| compound | symmetry | theory | highest magnetic moment on any atom [μ_B] | μ_0M_s [T] | lowest energy among non-FM spin configurations, referenced to FM [meV per magnetic atom] |
|---|---|---|---|---|---|
| MoCrF7 | P-1 | r²SCAN+U | 2.40 | 0.00 | -7 |